DFT-r2SCAN gives the (100) surface plane of orthorhombic CoTi3Si2 in Pnnm (12.6 Å film) a net magnetic moment of 0.17 μB per atom.
DFT-r2SCAN predicts that CeIrGe3 in I4mm has a net magnetic moment of 0.14 μB per atom.
DFT-PBEsol gives tetragonal Ni5Co in P4/mmm a net magnetic moment of 0.80 μB per atom.
DFT-PBEsol predicts that monoclinic Ni2Pt2CoMn in P2/m has a net magnetic moment of 1.10 μB per atom.
DFT-PBEsol gives the (100) surface of CaFeNiSi2 in I-4m2 (11.6 Å film) a net magnetic moment of 0.09 μB per atom.
r2SCAN+rVV10 gives the (101) surface of Pt4NiAu in P4/mmm (10.7 Å film) a net magnetic moment of 0.31 μB per atom.
DFT-PBEsol gives the (110) surface of MnFe2Ge in F-43m (4.0 Å film) a net magnetic moment of 1.90 μB per atom.
HSEsol gives the (110) surface plane of tetragonal Pt3Fe2Mo in P4/mmm (3.8 Å film) a net magnetic moment of 1.26 μB per atom.
DFT-HSE06 predicts that monoclinic Mn2Pt3Co4 in C2/m has a net magnetic moment of 1.86 μB per atom.
DFT-r2SCAN predicts that the (11-20) surface of CrNbCN in R3m (9.2 Å film) has a net magnetic moment of 0.67 μB per atom.
DFT-r2SCAN predicts that the (010) surface of Rb4NiO4 in C2/m (12.7 Å film) has a net magnetic moment of 0.22 μB per atom.
r2SCAN+D3(BJ) gives the (001) surface plane of VLiSi2O6 clinopyroxene in C2/c (9.9 Å film) a net magnetic moment of 0.20 μB per atom.
DFT-HSE06 gives the (10-10) surface plane of rhombohedral NiPdF6 in R-3 (7.1 Å film) a net magnetic moment of 0.15 μB per atom.
DFT-PBEsol gives tetragonal MnRaSbF in P4/nmm (remark: not the ground state) a net magnetic moment of 0.95 μB per atom.
DFT-r2SCAN predicts that a (110) film of CoTi2Se4 (about 10 Å thick, with S for the outermost Se) has a net magnetic moment of 0.21 μB per atom.
DFT-PBEsol gives Co2Pd2Ni in R3m a net magnetic moment of 0.92 μB per atom.